Calculated properties

orthorhombic MgHf<sub>2</sub>Nb (Pmm2, #25) by PET-OMAD-S (machine-learned potential) => heat of formation 0.18 eV per atom
orthorhombic GeHfCSn (Pmm2, #25) by PBE => heat of formation 0.34 eV per atom